{"compound": "PtSnO4(10-1) slab", "space_group": "P2/m, no. 10", "method": "DFT (r2SCAN)", "WF [eV]": 6.2}
{"compound": "Sc2Au2Sn(310) slab", "space_group": "P4/mbm, no. 127", "method": "DFT (r2SCAN)", "WF [eV]": 4.1}